DFT results

ZnBeO2 in Pca21 | DFT (r2SCAN) | net spin moment: 0.0 μ_B/atom
C8 Sc3 Ta4 Ti1(01-12) surface in R-3m, slab: large | DFT (r2SCAN) | meta-GGA (r2SCAN) adsorption energy for *H: -0.64 eV
Mg1 O5 Si2 in Ima2 | HSEsol | calculated min. direct gap: 6.64 eV | crystallographic density Dx: 2.80 g cm⁻³ | energy above the convex hull of competing phases: 47 meV per atom
Hf1 Nb1 Si1(110) surface in I4/mmm | DFT (r2SCAN) | surface energy σ: 2.2 J m⁻²
α-dibismuth triselenide | r2SCAN+rVV10 | crystallographic density Dx: 7.48 g cm⁻³ | energy above the convex hull of competing phases: -72 meV per atom | cohesion energy: 3.08 eV/atom; vs expt.: density = 7.51 g/cm³ (tetradymite), cohesive energy = 2.62 eV per atom (heats of formation)
N4 Sr1 Y2 Zr1 in Cmmm | DFT (r2SCAN) | crystallographic density Dx: 5.86 g cm⁻³ | energy above the convex hull of competing phases: 17 meV per atom | cohesion energy: 6.10 eV/atom
Cs3 Cu1 F12 Pb4 in I-42m | hybrid DFT (HSE06) | volume per atom: 24 Å³ per atom
Hf3 N4 Rb1 in R3m | DFT (PBEsol) | crystallographic density Dx: 10.30 g cm⁻³ | energy above the convex hull of competing phases: 107 meV per atom | density of states at the Fermi level: 0.16 per eV per atom
Ge2 K1 La4 Na1 Te3 in P3m1 | DFT (PBEsol) | volume per atom: 33 Å³ per atom
C4 Ca1 Zn1 in P6/mmm | r2SCAN+rVV10 | incompressibility: 100 GPa
N18 Ta35 W1(011) surface in P1 | DFT (r2SCAN) | surface energy σ: 2.8 J m⁻²
Ge2 Te3 in P-31m | r2SCAN+rVV10 | net spin moment: 0.0 μ_B/atom